{"formula": "Sc3S2", "sg": "R-3m", "case": "+4.5% shear strain between [11-20] and [0001]", "xc": "HSE", "remark": "without LO-TO splitting", "highest zone-center phonon frequency [cm-1]": 357}